First-principles data

r²SCAN+rVV10 gives Pd2O(SO4) [Cmce] a formation energy of -0.90 eV per atom. r²SCAN+U predicts that CsFeO2 [Pna21] has a formation energy of -1.69 eV per atom.